- reaction IrF6* + H* → IrF5* + HF* on Si-terminated IrSi(011) (axes b < a < c) precovered with 10.2 H per nm², in-plane cell area 1.57 nm²: optB88-vdW//rev-vdW-DF2 (remark: the same calculation in rev-vdW-DF2 missed its lab check on clean surfaces' barriers; the barrier may be too low, as DFT didn't follow the whole path; DFT didn't follow the whole path; further bonds break past the saddle) activation barrier from the separately adsorbed reactants 1.50 eV
- the reaction Ru(hfac)2(CO)2* + H* → Ru(hfac)(CO)2* + Hhfac* on Ru(0001) precovered with 5.0 H per nm², 1.59 nm² cell, Hhfac: hexafluoroacetylacetone (enol), hfac: hexafluoroacetylacetonate: RPBE//rev-vdW-DF2 (remark: the layer rearranges into a higher form than its reference, and a lower one may exist; the search may have missed a lower arrangement of the layer; DFT didn't follow the whole path) activation barrier from the separately adsorbed reactants 0.29 eV
- the reaction Ta(CH3O)N* + H* → TaN* + CH3OH* on N-terminated ε-TaN(10-11): RPBE//rev-vdW-DF2 (remark: a much lower path may exist) activation barrier from the separately adsorbed reactants 3.15 eV
- reaction Ti(CH3)2Cp2* + H* → Ti(CH3)2(Cp)* + CpH* on Si/Ti-terminated Ti5Si3(0001): r2SCAN+rVV10//rev-vdW-DF2 (remark: the same calculation in rev-vdW-DF2 missed its lab check; run without spin, with rev-vdW-DF2's change with spin added; the program warned about an electronic state; a much lower path may exist; only an estimate, as no saddle converged) activation barrier from the separately adsorbed reactants 2.10 eV
- reaction Rh(Me-amd)(CO)2* + O* → Rh(CH3NC(CH3)NCH2)(CO)2* + OH* on Rh(111) precovered with 10.2 O per nm², 1.57 nm² cell, Me-amd: N,N'-dimethylacetamidinate: r2SCAN+rVV10//rev-vdW-DF2 (remark: the same calculation in rev-vdW-DF2 missed its lab check on clean surfaces' barriers; the barrier may be too high, as the path starts above the reactants' lowest state; the slab's lower magnetic state isn't used) activation barrier from the separately adsorbed reactants 1.95 eV
- reaction MoCl$_5$* + Zn* → MoCl$_4$* + ZnCl* on Mo(110) precovered with 14.3 Zn per nm², in-plane cell area 1.12 nm²: rev-vdW-DF2 (remark: this method missed its lab check on clean surfaces' barriers; close to its periodic image, so may depend on the cell's size; the path may rise further; only an estimate, as no saddle converged) activation barrier from the separately adsorbed reactants 0.17 eV
- reaction Hf(CH3)(NH2)Cp2* + H* → Hf(NH2)Cp2* + CH4* on Hf/N-terminated HfN(100): optB88-vdW//rev-vdW-DF2 (remark: the same calculation in rev-vdW-DF2 missed its lab check) activation barrier from the separately adsorbed reactants 1.89 eV
- Al(N(CH$_3$)$_2$)2* + NiCl$_2$* → Al(N(CH$_3$)$_2$)2Cl* + NiCl* on the Al-terminated NiAl(100) surface: rev-vdW-DF2 (remark: this method missed its lab check; the saddle is only one stage's, and another may be higher; DFT didn't follow the whole path) activation barrier from the separately adsorbed reactants 0.69 eV
- reaction RuCp2* + H* → Ru(Cp)* + CpH* on Al-terminated RuAl(100) precovered with 16.1 H per nm², in-plane cell area 1.61 nm²: optB88-vdW//rev-vdW-DF2 (remark: the same calculation in rev-vdW-DF2 missed its lab check on clean surfaces' barriers; the layer rearranges into a higher form than its reference, and a lower one may exist; DFT didn't follow the whole path) activation barrier from the separately adsorbed reactants 1.59 eV
- the reaction Ir(EtCp)(cod)* + O* → Ir(EtCp)* + cyclo[CH(O)CH2CH2CHCHCH2CH2CH]* on Ir(100), cod: 1,5-cyclooctadiene: optB88-vdW//rev-vdW-DF2 (remark: the same calculation in rev-vdW-DF2 missed its lab check; the path may rise further; only an estimate, as no saddle converged) activation barrier from the separately adsorbed reactants 0.64 eV
- reaction SiH$_4$(a) + Br(a) → SiH$_3$(a) + HBr(a) on Si-terminated (112) tetragonal WSi$_2$ precovered to 6.4 Br per nm², in-plane cell area 1.24 nm²: RPBE//rev-vdW-DF2 (remark: the surface itself rearranges; the layer rearranges into a higher form than its reference, and a lower one may exist; the layer has a lower arrangement that the search missed; the barrier may be too high, as the path starts above the reactants' lowest state) activation barrier from the separately adsorbed reactants 2.73 eV
- the reaction MoOCl4* + SiI3* → MoOCl3* + SiClI3* on Si-terminated Mo5Si3(110): r2SCAN+rVV10//rev-vdW-DF2 (remark: the same calculation in rev-vdW-DF2 missed its lab check; a much lower path may exist; the path's real top is probably higher; only an estimate, as no saddle converged) activation barrier from the separately adsorbed reactants 2.58 eV
- Me-amd + O → CH$_3$NC(CH$_3$)NCH$_2$ + OH reaction on Co(0001), with all species adsorbed, Me-amd: N,N'-dimethylacetamidinate: optB88-vdW//rev-vdW-DF2 (remark: the same calculation in rev-vdW-DF2 missed its lab check) activation barrier from the separately adsorbed reactants 1.32 eV
- Si$_2$H$_6$* + Cl* → SiH$_3$SiH$_2$* + HCl* over the Ni/Si-terminated (111) face of NiSi at an initial Cl coverage of 6.9 nm⁻², in-plane cell area 1.16 nm²: r2SCAN+rVV10//rev-vdW-DF2 (remark: the same calculation in rev-vdW-DF2 missed its lab check on clean surfaces' barriers; the layer rearranges into a higher form than its reference, and a lower one may exist; the surface itself rearranges) activation barrier from the separately adsorbed reactants 1.10 eV
- CCHCHCHO* + O* → CCHCHCO* + OH* on Pt(111): optB88-vdW//rev-vdW-DF2 (remark: the same calculation in rev-vdW-DF2 missed its lab check) activation barrier from the separately adsorbed reactants 1.10 eV
- reaction Ti(N(CH3)2)2Cl2* + H* → Ti(N(CH3)2)Cl2* + HN(CH3)2* on Al-terminated γ-TiAl(110) precovered with 6.6 H per nm², in-plane cell area 1.37 nm²: RPBE//rev-vdW-DF2 (remark: the layer rearranges into a lower form than its reference; the layer has a lower arrangement that the search missed; the barrier may be too low, as DFT didn't follow the whole path; DFT didn't follow the whole path) activation barrier from the separately adsorbed reactants 1.75 eV
- reaction SiH$_4$(a) + Cl(a) → SiH$_3$(a) + HCl(a) on Si-terminated (112) tetragonal MoSi$_2$ precovered to 8.1 Cl per nm², in-plane cell area 1.24 nm²: optB88-vdW//rev-vdW-DF2 (remark: the same calculation in rev-vdW-DF2 missed its lab check on clean surfaces' barriers; the surface itself rearranges; the layer has a lower arrangement that the search missed; the barrier may be too high, as the path starts above the reactants' lowest state; the layer rearranges into a higher form than its reference, and a lower one may exist; may include a further rebuilding of the surface) activation barrier from the separately adsorbed reactants 2.15 eV
- Al(CH$_3$)$_2$Cl* + NiCl$_2$* -> Al(CH$_3$)$_2$Cl$_2$* + NiCl* on Al-terminated Ni$_2$Al$_3$ (10$\bar{1}$1): RPBE//rev-vdW-DF2 (remark: a lower path, on which other bonds change too, may exist) activation barrier from the separately adsorbed reactants 1.05 eV
- H transfer from H$_2$O$_2$* to dmap*, giving Hdmap* and OOH*, on Cu(111), Hdmap: 1-dimethylamino-2-propanol, dmap: 1-dimethylamino-2-propoxide: r2SCAN+rVV10//rev-vdW-DF2 (remark: the same calculation in rev-vdW-DF2 missed its lab check; the top lies below the separated reactants or products) activation barrier from the separately adsorbed reactants 0.22 eV
- reaction Cu(P(CH3)3)(acac)* + H* → Cu(P(CH3)3)* + Hacac* on Al/Cu-terminated θ-CuAl2(101), Hacac: acetylacetone (enol), acac: acetylacetonate: r2SCAN+rVV10//rev-vdW-DF2 (remark: the same calculation in rev-vdW-DF2 missed its lab check; only an estimate, as no saddle converged) activation barrier from the separately adsorbed reactants 0.84 eV
- reaction TiF4* + SiI3* → TiF3* + SiFI3* on Si/Ti-terminated C54-TiSi2(131) (axes a < b < c): rev-vdW-DF2 (remark: this method missed its lab check; only an estimate, as no saddle converged) activation barrier from the separately adsorbed reactants 1.53 eV
- surface reaction between adsorbed Ni(acac)2 and O yielding Ni(acac)* and CH$_3$C(O)$_2$CHC(CH$_3$)O* at Ni(111), acac: acetylacetonate: rev-vdW-DF2 (remark: this method missed its lab check) activation barrier from the separately adsorbed reactants 1.83 eV
- the reaction Al(N(CH3)2)3* + ZrF4* → Al(N(CH3)2)3F* + ZrF3* on Al-terminated D023-ZrAl3(110): RPBE//rev-vdW-DF2 activation barrier from the separately adsorbed reactants 1.45 eV
- surface step Si$_2$H$_6$* + Br* → SiH$_3$SiH$_2$* + HBr* on the Si-terminated NbSi$_2$(10$\bar{1}$2) surface carrying 6.5 preadsorbed Br per nm², in-plane cell area 1.53 nm²: optB88-vdW//rev-vdW-DF2 (remark: the same calculation in rev-vdW-DF2 missed its lab check on clean surfaces' barriers; the surface itself rearranges; an adsorbed state may be short-lived; the barrier may be too high, as the path starts above the reactants' lowest state; the layer rearranges into a higher form than its reference, and a lower one may exist) activation barrier from the separately adsorbed reactants 2.28 eV
- reaction ScCp2Cl* + SiH3* → ScCp2* + SiH3Cl* on Sc/Si-terminated ScSi(010) (axes c < a < b): rev-vdW-DF2 (remark: this method missed its lab check) activation barrier from the separately adsorbed reactants 1.56 eV
- reaction Sc(acac)3* + H* → Sc(acac)2* + Hacac* on Al/Sc-terminated Al3Sc(111) precovered with 6.9 H per nm², 2.03 nm² cell, Hacac: acetylacetone (enol), acac: acetylacetonate: RPBE//rev-vdW-DF2 (remark: the saddle has no imaginary mode on a rigid slab; the layer rearranges into a higher form than its reference, and a lower one may exist; the search may have missed a lower arrangement of the layer; the barrier may be too low, as DFT didn't follow the whole path; DFT didn't follow the whole path) activation barrier from the separately adsorbed reactants 2.36 eV
- reaction Mo(N(CH3)2)4(NH2)* + H* → Mo(N(CH3)2)3(NH2)* + HN(CH3)2* on Mo/N-terminated β-Mo2N(001): RPBE//rev-vdW-DF2 activation barrier from the separately adsorbed reactants 1.03 eV
- reaction Al(CH$_3$)$_2$Cl* + CuCl* → Al(CH$_3$)$_2$Cl$_2$* + Cu* on Al/Cu-terminated η2-CuAl(001) (axes b < c < a): optB88-vdW//rev-vdW-DF2 (remark: the same calculation in rev-vdW-DF2 missed its lab check) activation barrier from the separately adsorbed reactants 0.84 eV
- adsorbed SiI reacting with adsorbed H to give adsorbed HI and adsorbed Si on Si-terminated HfSi(210) (axes b < c < a): r2SCAN+rVV10//rev-vdW-DF2 (remark: the same calculation in rev-vdW-DF2 missed its lab check; the path's real top is probably higher; only an estimate, as no saddle converged) activation barrier from the separately adsorbed reactants 1.18 eV
- reaction Si3H8* + Cl* → SiH3SiH2SiH2* + HCl* on Si-terminated PtSi(011) (axes b < a < c) precovered with 6.3 Cl per nm², in-plane cell area 1.58 nm²: r2SCAN+rVV10//rev-vdW-DF2 (remark: the same calculation in rev-vdW-DF2 missed its lab check on clean surfaces' barriers; the layer rearranges into a higher form than its reference, and a lower one may exist) activation barrier from the separately adsorbed reactants 1.61 eV